Crystal & Space group & Case & Method & Remark & Result \\
\hline
an isolated pair of neutral Li and Al atoms & - & lowest electronic state found & scalar-relativistic r²SCAN & - & highest occupied orbital energy (0.25 Å apart) -6.66 eV; highest occupied orbital energy (0.3 Å apart) -6.78 eV; highest occupied orbital energy (0.35 Å apart) -6.40 eV; highest occupied orbital energy (0.4 Å apart) -5.62 eV; highest occupied orbital energy (0.45 Å apart) -5.29 eV; highest occupied orbital energy (0.5 Å apart) -5.22 eV \\
amorphous phase of In-Ga-Zn-O with 1:1:2 cation stoichiometry & - & O atom (bonded to 2 In and 1 Zn; 3.61 Å from the defect) at an O vacancy (charge 0; the missing O was bonded to 1 Ga and 2 Zn; nearest metals Ga at 1.5 Å, Zn at 1.6 Å, Zn at 1.7 Å, Zn at 3.2 Å and Ga at 3.3 Å) & LAK on r²SCAN geometries & such values missed their lab check; a learned potential made the glass & quadrupole coupling C_Q of ¹⁷O 4.86 MHz \\
the fcc Cu(111) / D022 Al3Ta(112) junction & - & listed from the bottom up, matched at 15:3 surface cells, strained by up to 2.4%, each crystal's close-packed rows turned from the last one's by 11° & RPBE & the same calculation in r2SCAN missed its lab check; an idealized interface & work of adhesion (between the lower Cu and the upper Al3Ta) 2.29 J/m² \\
gas-phase dissociation AlF3(C2H4)⁺ (in loosely held pieces) → AlF3⁺ + C2H4 & - & - & ωB97M-V//ωB97X-D3(BJ) & not checked against measurements & dissociation energy at 0 K 4.34 eV \\
one Ru atom on free-standing monolayer 1H-MoS$_2$ with one S vacancy in the top face, under 2% biaxial tensile strain & - & where it lands from above, in a periodic sheet of 80 atoms & HSE06+rVV10 on r²SCAN+rVV10 geometries & - & highest filled level relative to the vacuum (on the atom's side) -6.03 eV; lowest empty level relative to the vacuum (on the atom's side) -4.46 eV \\
hydroxylated (-111) surface of monoclinic ZrO$_2$, with 4.5 bridging OH groups per nm² & - & reaction O-H* + Zr(NMe2)4 → O-Zr(NMe2)3* + HNMe2 (Zr(NMe2)4 = tetrakis(dimethylamido)zirconium) at a full inhibitor layer of bis(dimethylamino)dimethylsilane (bound by SiMe2(NMe2)2 + H* → SiC4H12N* + C2H7N; 2.3 per nm²), less one molecule per cell,, 1.33 nm² cell & HSE06-D3(BJ)//r²SCAN+rVV10 & not checked against measurements & transition-state energy (relative to the separated reactants) -1.73 eV; activation barrier (from the adsorbed state) 0.46 eV; shift of the transition-state energy by the inhibitor (inhibited less uninhibited surface, each at its best site) 1.07 eV; reaction energy (from the separated reactants to the adsorbed products) -2.35 eV; reaction energy (from the separated reactants to the separated products) -2.83 eV \\
gas-phase reaction AlH(CH3)Cl → AlCl + CH4 & - & - & r²SCAN+rVV10//PBE0-D3(BJ) & not checked against measurements & reaction enthalpy at 298 K 77.5 kJ/mol \\
solid C8H24O12Si8 (SMILES C[Si]12O[Si]3(C)O[Si]4(C)O[Si](C)(O1)O[Si]1(C)O[Si](C)(O2)O[Si](C)(O3)O[Si](C)(O4)O1) & - & molecular crystal, space group R-3, 1 formula unit per primitive cell & PBE0-D4//rev-vdW-DF2 & the same calculation in rev-vdW-DF2 missed its lab check on differences between like compounds & static sublimation energy (no vibrations) 157.3 kJ/mol; sublimation enthalpy at 298 K 154.6 kJ/mol; D4 dispersion part of the static sublimation energy 176.2 kJ/mol \\
gas-phase reaction [In(NHtBu)3]2 → 2 In(NHtBu)3 & - & - & a collision-limit estimate on r²SCAN-D4//PBE0-D3(BJ) & not checked against measurements & log10 of an upper bound on the high-pressure rate constant in s⁻¹ (200 °C) 0.0; log10 of an upper bound on the high-pressure rate constant in s⁻¹ (300 °C) 3.9; log10 of an upper bound on the high-pressure rate constant in s⁻¹ (400 °C) 6.7 \\
wurtzite AlN with La on 8.33% of the cation sites & - & (0001) film at -1% biaxial strain, one quasi-random Al44La4N48 cell & r²SCAN+rVV10 & - & mean Bader charge of Al 2.49 e; mean Bader charge of La 1.80 e; mean Bader charge of N -2.44 e \\
thermal ALD of Mo on Mo(110) from MoOCl4, then (CH3)3CNH2 & - & doses: 10 Pa for 2 s then 100 Pa for 10 s, with 5 s purges & a mean-field microkinetic model on optB88-vdW//rev-vdW-DF2 (worse than guessing on published processes) & this model missed its lab check; saturation is unsure, as dense layers rebuild the surface; no growth of Mo, with solid MoO2 favoured; that may be false, as this functional puts deposition too far uphill & net Mo growth per cycle (200 °C) 0.00 atoms/nm²; net Mo growth per cycle (300 °C) 0.00 atoms/nm²; net Mo growth per cycle (400 °C) 0.00 atoms/nm² \\
SiCl$_4$ on CH$_3$-terminated Si(111), all top-layer Si dangling bonds capped by CH$_3$ & - & coverage 0.87 per nm², intact & r²SCAN+rVV10 & - & shortest nonbonded distance from adsorbate Cl to surface H 3.12 Å; largest change in Si-Cl bond length on adsorption 0.001 Å \\
low-density non-crystalline InGaZnO$_4$ (mass density 5.24 g/cm³) & - & O atom (bonded to 3 Zn; 2.93 Å from the defect) at an O vacancy (charge 0; the missing O was bonded to 1 In and 2 Zn; nearest metals Zn at 1.6 Å, In at 1.8 Å, Zn at 2.1 Å, Zn at 3.8 Å and In at 4.0 Å) & HSE06 on r²SCAN geometries & such values missed their lab check; a learned potential made the glass & quadrupole coupling C_Q of ¹⁷O 4.29 MHz \\
an isolated pair of neutral Ni and Pd atoms & - & lowest electronic state found, spin-unrestricted & scalar-relativistic r²SCAN & - & expectation value of S² (0.3 Å apart) 0.00; expectation value of S² (0.35 Å apart) 0.00; expectation value of S² (0.4 Å apart) 0.00; expectation value of S² (0.45 Å apart) 0.00; expectation value of S² (0.5 Å apart) 0.95; expectation value of S² (0.6 Å apart) 0.00 \\
Si(001)–Si$_4$O$_5$N$_2$ interface & - & Si atom (bonded to 1 H at 1.48 Å, 1 O at 1.76 Å and 2 Si at 2.30 to 2.39 Å; bonded to the added H; 1.8 Å into the Si from the interface) at interstitial H (charge +1; 0.9 Å into the Si from the interface) in a stack & HSE06 hybrid DFT & one small model of the interface & intrinsic-atomic-orbital (IAO) charge of Si (ground state) 0.45 e \\
diamond-cubic Ge & Fd-3m & interstitial W & r2SCAN meta-GGA & the spin is unsure; a lower state may be missing & unpaired electrons (charge +1) 1; unpaired electrons (charge 0) 0.0; local moment on the W atom (charge +1, in its PAW sphere) 0.50 μB \\
gaseous AlMe(nBu) & - & name: butyl(methyl)aluminium & ωB97M-V without VV10//ωB97X-D3(BJ) & - & dipole moment 0.98 D \\
an extra Ru atom in hydrogenated amorphous silicon carbonitride (SiCN:H) with 21% H & - & charge +4, mean over cells' lowest sites & r2SCAN meta-GGA & the glass is a bond-switching model; the guest binds to a flaw of the glass in some cells; charge or spin leaves the guest in some cells & Bader charge of Ru 0.12 e; net spin moment 1 μB \\
gas-phase reaction RuO4 + cyclo[NHSiH2NHSiH2] → RuO3(cyclo[NSiH2NHSiH2])(OH) & - & second reactant: a molecular model of a silazane ring of two Si; surface modeled: silicon nitride & ωB97M-V//ωB97X-D3(BJ) & not checked against measurements; a structure keeps a stray imaginary mode; a species has a lower, rearranged form & reaction enthalpy at 298 K 101.7 kJ/mol; Gibbs energy of reaction at 100 °C and 1 bar 161.5 kJ/mol; Gibbs energy of reaction at 200 °C and 1 bar 178.1 kJ/mol; Gibbs energy of reaction at 300 °C and 1 bar 194.5 kJ/mol; Gibbs energy of reaction at 400 °C and 1 bar 210.8 kJ/mol \\
gaseous HfCp2Me2 & - & name: bis(cyclopentadienyl)dimethylhafnium & B2GP-PLYP-D3(BJ)//ωB97X-D3(BJ) & not checked against measurements & vertical ionization energy 8.40 eV; adiabatic ionization energy 7.78 eV \\
Hf$_{0.5}$Zr$_{0.5}$O$_2$ (Pca2₁) doped with Ge at 6.25% of the cation sublattice & - & clamped to the polar phase's (001) plane at +1% biaxial strain, in its own lowest orientation, one quasi-random Hf15Zr15Ge2O64 cell & r²SCAN+rVV10 & - & effective coordination number of O 3.2; mean bond length of O 2.111 Å \\
TiN(100) (clean surface) & - & reaction IMe → C5H7N2* + H* (by C-H scission, with the H going to the surface's N; IMe = 1,3-dimethylimidazol-2-ylidene), 1.16 nm² cell & rev-vdW-DF2//r²SCAN+rVV10 & r2SCAN+rVV10 missed its lab check on barriers & activation barrier (from the adsorbed state) 1.00 eV; transition-state energy (relative to the separated reactants) -0.40 eV \\
clean (0001) facet of Ru & - & reaction C2H5S* → C2H5* + S* at a full inhibitor layer of ethanethiol (bound by EtSH → C2H5S* + ½ H2; 6.3 per nm²), 1.57 nm² cell & transition-state theory on rev-vdW-DF2//r²SCAN+rVV10 & r2SCAN+rVV10 missed its lab check on layers' densities and losses; its electronic state is in doubt & Arrhenius activation energy of the forward reaction (250 °C) 0.77 eV; log10 of the rate constant of the forward reaction in s⁻¹ (250 °C) 5.6; log10 of the forward rate per site in s⁻¹, ignoring the reverse reaction (250 °C) 5.6 \\
iridium (Ir) & Fm-3m & complex of two aluminum atoms replacing two iridium atoms, 108-site supercell, 2.82 Å apart, on lattice sites 2.72 Å apart, sharing 4 host neighbours & RPBE on rescaled r²SCAN geometries & the same calculation in r2SCAN missed its lab check on indium's pairs in Cu and Ag & binding energy (positive if they attract) -0.144 eV \\